DFT results

Experiment gives unstrained IrSn2 (Fm-3m) a band gap of 0 eV (a metal, no gap). With HSE06 hybrid DFT, we obtain for cubic IrSn2 (No. 225) (-1.5% biaxial strain in the (110) plane) a calculated energy gap of 0.00 eV.

With DFT (PBEsol), we obtain for hexagonal FeIn (No. 191) (spins up-up-down) an average DOS within approximately ±0.2 eV of the Fermi level of 1.540 states/eV per atom, a spin polarization P close to the Fermi level of -1.31 %, a maximum local spin moment of 1.864 μ_B and an energy relative to the FM-initialized state of 253.1 meV per Fe atom.

Calculations on tetragonal YTi2Al4 (No. 139) with HSE06 hybrid DFT yield a calculated energy gap of 0.00 eV.

Calculations on Na3AsS4 (I-43m) with r2SCAN+D3(BJ)-ATM yield a hole eff. mass (directional harmonic avg.) of 0.956 m_0.

With r2SCAN meta-GGA, we obtain for tetragonal Al5WCo4 (No. 123) a calculated energy gap of 0.00 eV.

With GAM, we obtain for UPtGa (P-62m) an average DOS within approximately ±0.2 eV of the Fermi level of 1.759 states/eV per atom, a spin polarization P close to the Fermi level of 67.96 % and a maximum local spin moment of 2.595 μ_B.

Calculations on trigonal Ba2Li6In (No. 164) (-1.5% uniaxial strain along [0001]) with r2SCAN meta-GGA (remark: doubtful: the k-mesh, or the interpolation on it, may be too coarse) yield an average DOS within approximately ±0.2 eV of the Fermi level of 0.587 states/eV per atom.

As measured, unstrained CuInS2 (chalcopyrite, I-42d) has a band gap of 1.53 eV (300 K). With HSE06 hybrid DFT, we obtain for roquesite (CuInS2) (+2% uniaxial strain along [100]) a calculated energy gap of 1.18 eV.

With r2SCAN+D3(BJ), we obtain for triclinic AgSb2Cl12 (No. 2) a cell volume per atom of 25.9 Å^3/atom.

Calculations on hexagonal W3Co2Al3 (No. 189) (-2.4% biaxial strain in the (11-20) plane) with DFT (PBEsol) yield a cell volume per atom of 14.0 Å^3/atom.

With PET-OMat-S (machine-learned potential), we obtain for orthorhombic ScGaGe (No. 63) an arithmetic mean of the Voigt and Reuss shear moduli of 35.72 GPa, a VRH Young's modulus of 92.49 GPa, a Hill-averaged Poisson ratio of 0.295, a longitudinal wave velocity of the polycrystalline aggregate of 4.690 km s⁻¹, a transverse sound velocity vt of the polycrystalline aggregate of 2.531 km s⁻¹ and a θD^el of 317.5 K.

With PET-OMat-S (machine-learned potential), we obtain for V9Cr4 (R-3m) an arithmetic mean of the Voigt and Reuss shear moduli of 48.78 GPa, a VRH Young's modulus of 134.0 GPa, a C11 of 255.9 GPa, a C12 of 131.1 GPa, a C13 of 147.3 GPa and a C33 of 224.8 GPa.

With rev-vdW-DF2, we obtain for hexagonal InBi (No. 187) an average DOS within approximately ±0.2 eV of the Fermi level of 0.570 states/eV per atom and an average vF of 9.269 10⁵ m/s.

Calculations on rhombohedral InSnS (No. 166) with HSE06+D3(BJ) yield a calculated energy gap of 0.00 eV.

With DFT (PBEsol), we obtain for AuSn4Sb (R-3m) an average DOS within approximately ±0.2 eV of the Fermi level of 0.439 states/eV per atom.

Calculations on MgMnIrPt (F-43m) with HSEsol (remark: not the ground state) yield a calculated energy gap of 0.00 eV.